Relaxed structures from a DFT study of Nb on Mg's site in MgZn7Se8 (F-43m)

They can include metastable forms and reference structures, such as a clean host or a free molecule. Learned potentials proposed many of the starting structures, and made any amorphous part.

A periodic cell (Mg7NbSe64Zn56, charge +2, atomic moments summing to 0.8 μB), relaxed in r2SCAN with forces of up to 0.14 eV/Å left:
128
Lattice="-11.4043 0 11.4043 0 11.4043 11.4043 -11.4043 11.4043 0" pbc="T T T"
Mg -5.702 5.7 0.002
Zn -2.913 2.909 0.078
Zn -8.49 8.5 0.077
Zn -2.914 0.083 2.908
Zn -5.728 2.874 2.873
Zn -0.085 2.917 2.909
Zn -8.539 5.684 2.872
Zn -2.871 5.726 2.873
Zn -11.327 8.502 2.913
Zn -5.679 8.535 2.873
Zn -8.496 11.338 2.908
Se -4.28 4.279 4.28
Se -7.128 7.127 4.28
Se -9.977 9.982 4.301
Se -12.83 12.833 4.3
Mg -5.703 0.002 5.703
Zn -8.538 2.873 5.683
Zn -2.87 2.874 5.724
Zn -5.705 5.705 5.704
Zn -8.538 8.536 5.724
Zn -2.87 8.536 5.682
Zn -14.255 8.567 5.715
Zn -11.405 11.409 5.742
Mg -5.703 11.407 5.704
Zn -8.557 14.252 5.715
Se -7.128 4.278 7.128
Se -4.279 7.127 7.128
Se -12.834 9.979 7.136
Se -9.977 12.836 7.137
Se -9.958 7.16 7.159
Se -7.164 9.953 7.16
Se -15.647 12.859 7.159
Se -12.854 15.651 7.16
Zn -8.492 0.082 8.497
Zn -11.326 2.916 8.499
Zn -5.678 2.874 8.532
Zn -8.537 5.728 8.533
Zn -2.868 5.684 8.534
Zn -5.728 8.535 8.533
Zn -0.081 8.5 8.495
Zn -2.914 11.335 8.501
Zn -14.258 5.721 8.563
Zn -17.092 8.561 8.559
Zn -11.401 8.561 8.557
Zn -14.253 11.416 8.56
Zn -8.56 11.402 8.559
Zn -11.412 14.256 8.561
Zn -5.722 14.257 8.559
Zn -8.557 17.101 8.564
Se -9.947 9.946 9.946
Se -12.862 12.864 9.949
Se -9.98 4.305 9.979
Se -12.836 7.138 9.978
Se -7.163 7.16 9.953
Se -15.674 9.978 9.978
Se -4.311 9.978 9.974
Se -18.503 12.837 9.978
Se -7.14 12.836 9.978
Se -15.646 15.65 9.951
Se -9.978 15.678 9.979
Se -12.833 18.512 9.978
Zn -8.497 2.913 11.329
Zn -2.918 8.503 11.329
Zn -11.406 5.746 11.405
Mg -5.704 5.701 11.404
Zn -14.255 8.562 11.413
Zn -8.559 8.561 11.399
Zn -17.07 11.408 11.406
Mg -11.405 11.403 11.406
Zn -5.745 11.408 11.404
Zn -14.251 14.254 11.399
Zn -8.562 14.256 11.413
Zn -11.406 17.076 11.406
Nb -11.407 22.795 11.407
Se -12.833 4.303 12.831
Se -9.978 7.138 12.835
Se -18.503 9.978 12.838
Se -7.139 9.979 12.835
Se -21.351 12.829 12.818
Se -15.673 12.835 12.835
Se -4.31 12.835 12.833
Se -12.834 15.677 12.833
Se -9.979 18.513 12.835
Se -12.88 21.384 12.827
Se -15.648 7.159 12.859
Se -12.864 9.947 12.865
Se -9.95 12.864 12.864
Se -18.571 15.642 12.87
Se -7.164 15.651 12.86
Se -15.649 18.574 12.868
Zn -8.555 5.721 14.248
Zn -14.255 17.101 14.247
Zn -11.413 8.561 14.255
Zn -5.72 8.562 14.252
Zn -14.253 11.402 14.253
Zn -8.561 11.416 14.254
Zn -17.092 14.257 14.252
Zn -11.401 14.255 14.252
Se -18.57 12.872 15.642
Se -21.34 15.636 15.633
Se -12.873 18.58 15.638
Se -15.645 21.347 15.64
Se -12.855 7.158 15.653
Se -15.647 9.952 15.652
Se -9.978 9.979 15.677
Se -12.835 12.835 15.676
Se -7.163 12.859 15.652
Se -9.957 15.65 15.651
Se -15.68 15.686 15.683
Se -18.535 18.534 15.684
Zn -8.557 8.567 17.095
Zn -11.408 11.408 17.072
Zn -14.257 14.252 17.096
Mg -22.8 17.106 17.107
Zn -17.108 17.112 17.107
Mg -11.414 17.106 17.108
Se -12.835 9.981 18.512
Se -9.982 12.834 18.513
Se -18.536 15.686 18.532
Se -15.681 18.534 18.531
Se -15.646 12.872 18.576
Se -12.876 15.636 18.582
Se -21.342 18.581 18.579
Se -18.569 21.347 18.574
Se -15.644 15.64 21.345
Se -18.567 18.573 21.347
Se -12.864 12.825 21.4
Se -21.335 21.381 21.386

A periodic cell (Mg3NbSe32Zn28, charge +3), relaxed in HSE06:
64
Lattice="0 11.4043 0 -11.4043 0 0 0 0 11.4043" pbc="T T T"
Zn -2.937 2.933 0.108
Zn -8.468 8.464 0.107
Se -10.001 1.4 1.407
Se -4.296 1.421 1.419
Se -1.421 4.295 1.42
Se -9.98 7.105 1.419
Se -7.106 9.98 1.419
Se -1.366 10.036 1.365
Se -7.165 4.236 1.452
Se -4.227 7.174 1.458
Zn -2.941 0.115 2.94
Zn -5.708 2.863 2.861
Zn -0.108 2.933 2.935
Zn -8.538 5.693 2.861
Zn -2.863 5.703 2.862
Zn -11.287 8.462 2.937
Zn -5.699 8.538 2.862
Zn -8.468 11.294 2.934
Se -7.169 1.459 4.23
Se -9.942 4.232 4.231
Se -1.458 7.173 4.228
Se -4.23 9.942 4.229
Se -1.42 1.421 4.295
Se -4.273 4.275 4.272
Se -7.126 7.127 4.272
Se -9.979 9.98 4.294
Mg -5.698 0.001 5.697
Zn -8.54 2.86 5.699
Zn -2.861 2.863 5.708
Mg -11.4 5.705 5.696
Zn -5.7 5.7 5.699
Zn -8.537 8.539 5.707
Zn -2.863 8.538 5.699
Zn -11.402 11.402 5.703
Se -9.978 1.422 7.106
Se -7.124 4.276 7.123
Se -4.273 7.127 7.125
Se -1.42 9.98 7.105
Se -4.231 1.459 7.168
Se -1.452 4.235 7.165
Se -9.941 7.169 7.167
Se -7.166 9.948 7.166
Zn -8.475 0.096 8.474
Zn -11.303 2.927 8.472
Zn -5.7 2.861 8.539
Zn -8.539 5.702 8.538
Zn -2.862 5.693 8.538
Zn -5.708 8.539 8.537
Zn -0.108 8.464 8.467
Zn -2.936 11.294 8.467
Se -4.232 4.232 9.941
Se -7.169 7.169 9.941
Se -7.107 1.422 9.976
Se -1.408 1.399 10.001
Se -9.977 4.294 9.976
Se -1.42 7.105 9.978
Se -10.003 9.993 10.001
Se -4.295 9.98 9.978
Zn -8.472 2.928 11.301
Zn -2.936 8.465 11.287
Nb -11.383 0.019 11.383
Zn -11.402 5.695 11.4
Mg -5.696 5.706 11.399
Zn -5.705 11.402 11.4

A periodic cell (Mg3NbSe32Zn28, charge +2, net moment 1 μB), relaxed in HSE06:
64
Lattice="0 11.4043 0 -11.4043 0 0 0 0 11.4043" pbc="T T T"
Zn -5.705 11.396 -0.001
Zn -2.915 2.899 0.071
Zn -8.5 8.492 0.067
Se -9.943 1.416 1.419
Se -4.295 1.421 1.426
Se -1.422 4.281 1.421
Se -9.982 7.11 1.421
Se -7.11 9.969 1.425
Se -1.437 10.008 1.389
Se -7.159 4.24 1.452
Se -4.23 7.164 1.457
Zn -2.901 0.064 2.897
Zn -5.709 2.858 2.861
Zn -0.076 2.897 2.905
Zn -8.545 5.693 2.855
Zn -2.859 5.697 2.858
Zn -11.332 8.498 2.897
Zn -5.697 8.533 2.863
Zn -8.5 11.328 2.902
Se -7.166 1.454 4.238
Se -9.945 4.229 4.23
Se -1.456 7.168 4.228
Se -4.23 9.939 4.232
Se -1.422 1.416 4.286
Se -4.272 4.272 4.275
Se -7.128 7.121 4.274
Se -9.981 9.974 4.285
Zn -8.549 2.849 5.701
Zn -2.856 2.852 5.704
Mg -11.4 5.702 5.696
Zn -5.702 5.694 5.7
Zn -8.543 8.539 5.703
Zn -2.859 8.537 5.7
Mg -5.694 11.398 5.692
Zn 0 11.395 5.703
Se -9.98 1.417 7.116
Se -7.129 4.272 7.123
Se -4.272 7.12 7.123
Se -1.422 9.974 7.115
Se -4.238 1.455 7.16
Se -1.451 4.231 7.165
Se -9.943 7.166 7.168
Se -7.159 9.943 7.156
Zn -8.496 0.057 8.497
Zn -11.339 2.891 8.504
Zn -5.702 2.856 8.541
Zn -8.546 5.694 8.545
Zn -2.858 5.692 8.543
Zn -5.708 8.533 8.537
Zn -0.073 8.492 8.501
Zn -2.912 11.326 8.498
Se -4.239 4.237 9.941
Se -7.166 7.158 9.942
Se -7.109 1.422 9.973
Se -1.473 1.411 9.987
Se -9.98 4.28 9.977
Se -1.422 7.11 9.979
Se -9.944 9.979 9.982
Se -4.295 9.968 9.974
Zn -8.495 2.898 11.337
Zn -2.899 8.5 11.334
Nb -11.386 0.016 11.383
Mg -5.695 5.706 11.402
Zn -0.001 5.693 11.403

A periodic cell (Mg3NbSe32Zn28, charge +1, net moment 2 μB), relaxed in HSE06 with forces of up to 0.16 eV/Å left:
64
Lattice="0 11.4043 0 -11.4043 0 0 0 0 11.4043" pbc="T T T"
Zn -2.88 2.873 0.032
Zn 0 5.697 -0.001
Zn -8.529 8.523 0.031
Se -4.279 1.421 1.421
Se -1.422 4.277 1.421
Se -9.979 7.122 1.421
Se -7.124 9.979 1.42
Se -1.438 9.963 1.436
Se -9.945 1.456 1.456
Se -7.155 4.247 1.451
Se -4.236 7.165 1.454
Zn -2.871 0.029 2.869
Zn -5.703 2.852 2.851
Zn -0.033 2.873 2.879
Zn -8.549 5.699 2.851
Zn -2.852 5.701 2.852
Zn -11.373 8.53 2.868
Zn -5.701 8.549 2.852
Zn -8.528 11.368 2.877
Se -7.159 1.456 4.241
Se -9.945 4.243 4.241
Se -1.455 7.165 4.236
Se -4.236 9.946 4.236
Se -1.423 1.421 4.278
Se -4.272 4.275 4.271
Se -7.126 7.129 4.271
Se -9.979 9.978 4.277
Zn -8.551 2.85 5.703
Zn -2.852 2.852 5.702
Mg -11.402 5.708 5.694
Zn -5.701 5.7 5.7
Zn -8.549 8.548 5.701
Zn -2.853 8.548 5.7
Mg -5.695 11.402 5.694
Zn 0 11.399 5.702
Se -9.978 1.422 7.122
Se -7.127 4.274 7.126
Se -4.272 7.129 7.125
Se -1.421 9.979 7.123
Se -4.241 1.456 7.158
Se -1.452 4.247 7.154
Se -9.945 7.16 7.158
Se -7.155 9.948 7.154
Zn -8.525 0.026 8.524
Zn -11.375 2.875 8.523
Zn -8.55 5.697 8.55
Zn -2.852 5.699 8.548
Zn -5.702 8.548 8.548
Zn -0.032 8.523 8.528
Zn -2.878 11.368 8.528
Zn -5.704 2.85 8.55
Se -1.456 1.455 9.945
Se -4.242 4.243 9.944
Se -7.159 7.16 9.944
Se -9.948 9.946 9.947
Se -7.123 1.422 9.977
Se -9.978 4.278 9.977
Se -1.422 7.122 9.978
Se -4.279 9.978 9.979
Nb -11.389 0.014 11.389
Zn -8.524 2.876 11.373
Mg -5.695 5.708 11.401
Zn -2.869 8.531 11.372
Zn -5.703 11.399 11.403

A periodic cell (Mg3NbSe32Zn28, net moment 3 μB), relaxed in HSE06:
64
Lattice="0 11.4043 0 -11.4043 0 0 0 0 11.4043" pbc="T T T"
Nb -0.171 11.232 0.169
Se -9.956 1.444 1.374
Se -4.265 1.438 1.407
Se -7.159 4.242 1.446
Se -1.416 4.281 1.414
Se -9.962 7.137 1.406
Se -7.119 9.984 1.415
Se -4.276 7.126 1.454
Se -1.637 9.764 1.639
Zn -8.56 0.021 2.816
Zn -11.38 2.841 2.816
Zn -5.695 2.856 2.836
Zn -8.545 5.706 2.837
Zn -2.846 5.695 2.845
Zn -5.706 8.555 2.845
Zn -2.911 0.042 2.91
Zn -11.359 8.491 2.909
Se -7.155 1.457 4.225
Se -9.944 4.246 4.225
Se -1.408 1.438 4.265
Se -4.269 4.273 4.268
Se -7.127 7.131 4.268
Se -1.454 7.126 4.275
Se -4.276 9.946 4.275
Se -9.962 9.992 4.264
Zn -11.398 0.002 5.696
Mg -5.715 0.016 5.714
Zn -8.54 2.861 5.681
Zn -2.838 2.857 5.695
Mg -11.384 5.687 5.714
Zn -5.695 5.705 5.694
Zn -8.543 8.562 5.694
Zn -2.846 8.554 5.704
Se -9.963 1.437 7.1
Se -7.117 4.284 7.116
Se -4.27 7.131 7.126
Se -1.416 9.985 7.117
Se -4.227 1.458 7.154
Se -1.447 4.244 7.158
Se -9.943 7.176 7.154
Se -7.158 9.954 7.158
Zn -8.541 0.029 8.54
Zn -11.371 2.859 8.539
Zn -5.682 2.861 8.54
Zn -8.54 5.719 8.54
Zn -2.838 5.708 8.544
Zn -5.693 8.563 8.543
Zn -2.816 0.021 8.558
Zn -11.38 8.586 8.559
Se -4.226 4.247 9.943
Se -7.155 7.176 9.942
Se -7.102 1.437 9.962
Se -1.374 1.445 9.953
Se -9.963 4.299 9.962
Se -1.407 7.137 9.962
Se -9.957 10.029 9.955
Se -4.264 9.993 9.962
Zn -5.697 0.001 11.397
Zn -2.817 2.841 11.378
Zn -8.542 2.858 11.37
Zn -11.398 5.704 11.397
Mg -5.716 5.687 11.383
Zn -2.909 8.492 11.36
Zn -8.561 8.586 11.378

A periodic cell (Mg3NbSe32Zn28, charge -1), relaxed in HSE06:
64
Lattice="0 11.4043 0 -11.4043 0 0 0 0 11.4043" pbc="T T T"
Zn -5.694 0.005 0.002
Zn -8.547 2.855 0.013
Zn -11.395 5.709 0.003
Mg -5.699 5.702 0.013
Zn -2.856 8.546 0.008
Nb -0.008 11.392 0.027
Se -4.27 1.441 1.423
Se -9.941 1.458 1.444
Se -1.413 4.287 1.431
Se -9.96 7.134 1.423
Se -7.113 9.987 1.431
Se -7.148 4.255 1.466
Se -4.25 7.152 1.469
Se -1.476 9.925 1.481
Zn -8.54 0.041 2.842
Zn -11.359 2.86 2.843
Zn -5.694 2.849 2.853
Zn -8.554 5.71 2.853
Zn -2.838 5.699 2.852
Zn -0.003 8.547 2.855
Zn -5.702 8.562 2.853
Zn -2.855 11.4 2.854
Se -1.414 1.437 4.269
Se -7.135 1.466 4.269
Se -9.935 4.267 4.267
Se -4.267 4.281 4.277
Se -7.12 7.133 4.278
Se -1.451 7.15 4.263
Se -4.25 9.948 4.261
Se -9.964 9.987 4.268
Zn -11.398 0.002 5.7
Mg -5.696 0.003 5.716
Zn -2.84 2.845 5.694
Zn -8.548 2.855 5.717
Mg -11.398 5.705 5.718
Zn -5.694 5.705 5.704
Zn -8.557 8.56 5.694
Zn -2.832 8.568 5.715
Se -9.97 1.431 7.126
Se -7.117 4.284 7.128
Se -4.264 7.137 7.126
Se -1.413 9.986 7.133
Se -4.246 1.465 7.152
Se -1.459 4.25 7.156
Se -9.936 7.155 7.152
Se -7.151 9.943 7.155
Zn -2.83 0.037 8.564
Zn -0.012 2.849 8.562
Zn -5.697 2.855 8.557
Zn -8.547 5.703 8.556
Zn -2.842 5.711 8.559
Zn -11.361 8.572 8.566
Zn -5.692 8.557 8.557
Zn -8.55 11.391 8.56
Se -4.253 4.266 9.948
Se -7.135 7.146 9.946
Se -7.113 1.436 9.975
Se -1.43 1.455 9.967
Se -9.966 4.288 9.976
Se -1.417 7.135 9.971
Se -9.943 9.971 9.968
Se -4.269 9.983 9.971
Zn -2.832 2.863 11.374
Zn -8.536 8.57 11.374

A periodic cell (Mg3NbSe32Zn28, charge -1, net moment 4 μB), relaxed in HSE06 with forces of up to 0.15 eV/Å left:
64
Lattice="0 11.4043 0 -11.4043 0 0 0 0 11.4043" pbc="T T T"
Zn -5.699 0.004 0.002
Zn -2.838 2.856 0
Zn -11.397 5.703 0.002
Mg -5.696 5.705 0.009
Zn -8.544 8.564 0
Nb -0.112 11.29 0.097
Se -4.282 1.447 1.421
Se -9.928 1.472 1.4
Se -1.419 4.29 1.432
Se -9.954 7.12 1.421
Se -7.11 9.982 1.432
Se -7.141 4.261 1.472
Se -4.252 7.149 1.473
Se -1.584 9.818 1.589
Zn -8.571 0.026 2.809
Zn -2.86 0.032 2.848
Zn -11.374 2.829 2.809
Zn -11.369 8.541 2.848
Zn -5.701 2.856 2.861
Zn -8.545 5.701 2.861
Zn -2.832 5.714 2.867
Zn -5.686 8.569 2.867
Se -7.159 1.459 4.247
Se -9.942 4.242 4.247
Se -1.405 1.438 4.27
Se -4.268 4.286 4.277
Se -7.115 7.133 4.277
Se -1.442 7.16 4.271
Se -9.963 9.995 4.27
Se -4.241 9.959 4.272
Zn -11.398 0.003 5.707
Mg -5.697 0.011 5.705
Zn -8.55 2.851 5.708
Zn -2.832 2.86 5.694
Mg -11.389 5.704 5.705
Zn -5.693 5.708 5.706
Zn -8.541 8.568 5.694
Zn -2.834 8.566 5.717
Se -9.968 1.433 7.132
Se -4.235 1.472 7.15
Se -7.118 4.283 7.124
Se -1.457 4.267 7.145
Se -4.264 7.136 7.126
Se -7.134 9.944 7.145
Se -1.41 9.991 7.148
Se -9.929 7.166 7.15
Zn -2.821 0.048 8.575
Zn -11.403 2.862 8.553
Zn -5.688 2.861 8.555
Zn -8.54 5.713 8.555
Zn -2.84 5.712 8.551
Zn -11.352 8.581 8.576
Zn -5.689 8.561 8.551
Zn -8.539 11.403 8.553
Se -1.446 1.518 9.948
Se -4.245 4.269 9.945
Se -7.132 7.156 9.945
Se -9.883 9.956 9.949
Se -7.109 1.437 9.969
Se -9.964 4.292 9.969
Se -1.405 7.138 9.968
Se -4.264 9.995 9.968
Zn -8.533 2.868 11.4
Zn -2.872 8.529 11.391

A periodic cell (Mg3NbSe32Zn28, charge -1, net moment 2 μB), relaxed in HSE06:
64
Lattice="0 11.4043 0 -11.4043 0 0 0 0 11.4043" pbc="T T T"
Nb -0.225 11.18 0.206
Se -9.976 1.429 1.367
Se -4.276 1.439 1.398
Se -7.175 4.23 1.449
Se -1.424 4.274 1.409
Se -9.966 7.129 1.398
Se -4.283 7.123 1.44
Se -7.131 9.981 1.409
Se -1.675 9.731 1.665
Zn -8.572 0.018 2.809
Zn -11.387 2.834 2.809
Zn -5.699 2.858 2.83
Zn -8.547 5.707 2.83
Zn -2.853 5.695 2.838
Zn -5.71 8.552 2.838
Zn -2.908 0.059 2.894
Zn -11.346 8.497 2.894
Se -7.161 1.455 4.222
Se -9.95 4.244 4.222
Se -1.413 1.44 4.263
Se -4.279 4.275 4.264
Se -7.131 7.127 4.264
Se -1.454 7.121 4.269
Se -9.966 9.992 4.263
Se -4.284 9.951 4.269
Mg -5.732 0.004 5.718
Zn -0.001 0 5.694
Zn -8.555 2.85 5.682
Zn -2.845 2.859 5.684
Mg -11.402 5.673 5.718
Zn -5.705 5.701 5.691
Zn -8.546 8.56 5.684
Zn -2.853 8.553 5.695
Se -9.973 1.432 7.104
Se -4.237 1.456 7.146
Se -7.129 4.276 7.114
Se -4.278 7.128 7.116
Se -9.95 7.169 7.146
Se -1.424 9.981 7.117
Se -1.464 4.233 7.16
Se -7.173 9.941 7.16
Zn -8.553 0.021 8.538
Zn -11.384 2.852 8.538
Zn -5.698 2.851 8.541
Zn -8.555 5.708 8.541
Zn -2.845 5.708 8.534
Zn -5.698 8.56 8.534
Zn -2.824 0.019 8.556
Zn -11.386 8.581 8.556
Se -4.237 4.245 9.935
Se -7.161 7.168 9.935
Se -7.119 1.432 9.959
Se -1.382 1.433 9.957
Se -9.974 4.287 9.959
Se -1.412 7.13 9.953
Se -9.973 10.024 9.957
Se -4.276 9.993 9.953
Zn -2.905 8.501 11.335
Zn -5.708 0 11.391
Zn -8.556 2.85 11.37
Zn -2.823 2.834 11.371
Mg -5.732 5.673 11.389
Zn -0.001 5.698 11.391
Zn -8.571 8.582 11.371

A periodic cell (Mg3NbSe32Zn28, charge +3), relaxed in DD-RSH-CAM:
64
Lattice="0 11.4043 0 -11.4043 0 0 0 0 11.4043" pbc="T T T"
Zn -2.938 2.934 0.104
Zn -8.468 8.464 0.103
Se -10.008 1.394 1.4
Se -4.294 1.419 1.418
Se -7.156 4.245 1.446
Se -1.42 4.293 1.418
Se -9.982 7.107 1.418
Se -7.109 9.981 1.418
Se -1.363 10.039 1.363
Se -4.236 7.166 1.453
Zn -2.94 0.109 2.939
Zn -5.707 2.862 2.859
Zn -0.104 2.933 2.936
Zn -8.539 5.694 2.859
Zn -2.862 5.703 2.861
Zn -11.294 8.464 2.936
Zn -5.699 8.539 2.861
Zn -8.468 11.298 2.934
Se -7.161 1.454 4.238
Se -9.947 4.24 4.239
Se -1.454 7.165 4.236
Se -4.238 9.947 4.237
Se -1.419 1.419 4.293
Se -4.272 4.274 4.272
Se -7.127 7.128 4.272
Se -9.981 9.982 4.292
Mg -5.697 0.001 5.696
Zn -8.541 2.86 5.699
Zn -2.859 2.862 5.706
Mg -11.4 5.706 5.695
Zn -5.7 5.701 5.699
Zn -8.538 8.541 5.706
Zn -2.862 8.539 5.699
Zn -11.402 11.402 5.702
Se -9.98 1.42 7.108
Se -7.125 4.275 7.124
Se -4.273 7.128 7.126
Se -1.419 9.982 7.107
Se -4.239 1.454 7.16
Se -1.447 4.245 7.157
Se -9.946 7.161 7.159
Se -7.157 9.953 7.157
Zn -8.473 0.093 8.472
Zn -11.306 2.929 8.47
Zn -5.7 2.86 8.539
Zn -8.54 5.701 8.539
Zn -2.861 5.694 8.538
Zn -5.707 8.54 8.537
Zn -0.104 8.463 8.466
Zn -2.936 11.298 8.467
Se -4.24 4.24 9.946
Se -7.161 7.161 9.945
Se -7.109 1.42 9.978
Se -1.401 1.393 10.008
Se -9.979 4.291 9.978
Se -1.419 7.107 9.981
Se -10.009 10 10.008
Se -4.293 9.981 9.98
Zn -8.47 2.93 11.305
Zn -2.934 8.466 11.294
Nb -11.385 0.017 11.385
Zn -11.402 5.695 11.401
Mg -5.695 5.707 11.398
Zn -5.704 11.402 11.4

A periodic cell (Mg3NbSe32Zn28, charge +2, net moment 1 μB), relaxed in DD-RSH-CAM with forces of up to 0.21 eV/Å left:
64
Lattice="0 11.4043 0 -11.4043 0 0 0 0 11.4043" pbc="T T T"
Zn -0.001 5.694 -0.001
Zn -5.704 11.395 -0.001
Zn -2.915 2.9 0.067
Zn -8.502 8.491 0.063
Se -9.953 1.405 1.407
Se -4.291 1.419 1.425
Se -7.149 4.251 1.445
Se -1.421 4.277 1.42
Se -9.985 7.113 1.421
Se -7.115 9.97 1.423
Se -1.426 10.022 1.376
Se -4.239 7.155 1.451
Zn -2.899 0.059 2.896
Zn -5.709 2.857 2.859
Zn -0.07 2.894 2.903
Zn -8.546 5.692 2.853
Zn -2.857 5.699 2.857
Zn -11.341 8.502 2.892
Zn -5.697 8.535 2.861
Zn -8.501 11.332 2.902
Se -7.158 1.448 4.247
Se -9.951 4.238 4.239
Se -1.449 7.16 4.237
Se -4.239 9.944 4.241
Se -1.42 1.414 4.284
Se -4.27 4.271 4.273
Se -7.128 7.121 4.272
Se -9.984 9.973 4.282
Zn -8.551 2.848 5.7
Zn -2.854 2.851 5.705
Mg -11.399 5.704 5.695
Zn -5.702 5.694 5.699
Zn -8.543 8.539 5.703
Zn -2.858 8.538 5.699
Mg -5.692 11.398 5.691
Zn -0.001 11.394 5.703
Se -9.984 1.415 7.119
Se -7.131 4.27 7.124
Se -4.271 7.121 7.123
Se -7.149 9.949 7.146
Se -1.42 9.974 7.12
Se -4.246 1.449 7.152
Se -1.444 4.242 7.155
Se -9.95 7.157 7.16
Zn -8.496 0.053 8.496
Zn -11.346 2.89 8.505
Zn -5.702 2.854 8.542
Zn -8.547 5.695 8.545
Zn -2.856 5.692 8.544
Zn -5.706 8.534 8.538
Zn -0.066 8.495 8.506
Zn -2.91 11.33 8.499
Se -4.249 4.247 9.947
Se -7.157 7.15 9.947
Se -7.113 1.419 9.975
Se -1.463 1.399 10
Se -9.983 4.278 9.979
Se -1.421 7.112 9.98
Se -9.954 9.991 9.996
Se -4.29 9.969 9.977
Zn -8.495 2.899 11.341
Zn -2.896 8.501 11.34
Nb -11.391 0.017 11.384
Mg -5.694 5.708 11.401

A periodic cell (Mg3NbSe32Zn28, charge +1, net moment 2 μB), relaxed in DD-RSH-CAM:
64
Lattice="0 11.4043 0 -11.4043 0 0 0 0 11.4043" pbc="T T T"
Zn -2.884 2.877 0.032
Zn 0 5.697 -0.001
Zn -8.525 8.518 0.031
Se -4.28 1.421 1.422
Se -7.146 4.256 1.446
Se -1.423 4.276 1.421
Se -9.98 7.121 1.421
Se -4.245 7.157 1.45
Se -7.125 9.978 1.421
Se -1.441 9.96 1.44
Se -9.941 1.46 1.461
Zn -2.874 0.028 2.873
Zn -5.703 2.852 2.851
Zn -0.033 2.877 2.883
Zn -8.549 5.699 2.851
Zn -2.852 5.701 2.852
Zn -11.374 8.527 2.872
Zn -5.701 8.548 2.852
Zn -8.524 11.368 2.882
Se -7.151 1.451 4.249
Se -9.95 4.251 4.249
Se -1.451 7.157 4.244
Se -4.245 9.95 4.244
Se -1.423 1.421 4.278
Se -4.272 4.274 4.271
Se -7.126 7.129 4.271
Se -9.98 9.977 4.278
Zn -8.551 2.85 5.703
Zn -2.852 2.852 5.702
Mg -11.401 5.709 5.693
Zn -5.701 5.7 5.7
Zn -8.548 8.548 5.702
Zn -2.853 8.548 5.7
Mg -5.694 11.403 5.693
Zn 0 11.399 5.702
Se -9.978 1.422 7.122
Se -7.127 4.273 7.126
Se -1.447 4.256 7.145
Se -4.272 7.129 7.125
Se -7.146 9.953 7.145
Se -1.422 9.978 7.124
Se -4.25 1.451 7.151
Se -9.949 7.152 7.151
Zn -8.521 0.025 8.519
Zn -11.375 2.88 8.519
Zn -8.55 5.698 8.549
Zn -2.852 5.699 8.548
Zn -5.702 8.548 8.547
Zn -0.032 8.519 8.524
Zn -2.882 11.368 8.524
Zn -5.703 2.85 8.55
Se -1.461 1.459 9.941
Se -4.25 4.251 9.949
Se -7.151 7.152 9.948
Se -9.943 9.942 9.943
Se -7.123 1.421 9.977
Se -9.978 4.277 9.977
Se -1.422 7.121 9.979
Se -4.279 9.977 9.979
Nb -11.389 0.014 11.389
Zn -8.519 2.88 11.374
Mg -5.694 5.709 11.4
Zn -2.872 8.527 11.373
Zn -5.703 11.399 11.403

A periodic cell (Mg3NbSe32Zn28, net moment 3 μB), relaxed in DD-RSH-CAM with forces of up to 0.13 eV/Å left:
64
Lattice="0 11.4043 0 -11.4043 0 0 0 0 11.4043" pbc="T T T"
Nb -0.172 11.231 0.17
Se -4.264 1.439 1.406
Se -9.95 1.45 1.377
Se -7.152 4.249 1.439
Se -1.417 4.28 1.416
Se -9.961 7.138 1.406
Se -7.12 9.983 1.416
Se -4.286 7.116 1.451
Se -1.649 9.752 1.651
Zn -8.556 0.022 2.819
Zn -11.378 2.845 2.819
Zn -5.695 2.856 2.836
Zn -8.545 5.706 2.836
Zn -2.846 5.695 2.845
Zn -5.705 8.554 2.846
Zn -2.918 0.041 2.917
Zn -11.36 8.484 2.915
Se -7.147 1.452 4.233
Se -9.949 4.254 4.233
Se -1.408 1.439 4.264
Se -4.27 4.272 4.269
Se -7.128 7.13 4.269
Se -1.452 7.116 4.285
Se -4.286 9.949 4.285
Se -9.961 9.993 4.263
Zn -11.399 0.001 5.696
Mg -5.715 0.017 5.714
Zn -8.539 2.862 5.68
Zn -2.837 2.857 5.695
Mg -11.383 5.687 5.714
Zn -5.695 5.705 5.694
Zn -8.542 8.562 5.694
Zn -2.847 8.554 5.704
Se -9.962 1.438 7.097
Se -4.234 1.453 7.146
Se -7.117 4.284 7.117
Se -4.27 7.13 7.126
Se -9.948 7.168 7.146
Se -1.418 9.983 7.118
Se -1.44 4.251 7.151
Se -7.151 9.961 7.151
Zn -8.537 0.032 8.536
Zn -11.368 2.863 8.536
Zn -5.681 2.862 8.539
Zn -8.539 5.721 8.538
Zn -2.837 5.708 8.544
Zn -5.693 8.563 8.542
Zn -2.819 0.023 8.554
Zn -11.378 8.583 8.555
Se -1.377 1.451 9.947
Se -4.234 4.255 9.947
Se -7.147 7.169 9.947
Se -9.951 10.026 9.949
Se -7.098 1.438 9.961
Se -9.962 4.302 9.961
Se -1.407 7.138 9.961
Se -4.263 9.993 9.961
Zn -5.697 0 11.398
Zn -2.82 2.845 11.377
Zn -8.538 2.862 11.367
Zn -11.399 5.704 11.398
Mg -5.715 5.687 11.382
Zn -2.916 8.485 11.361
Zn -8.557 8.583 11.377
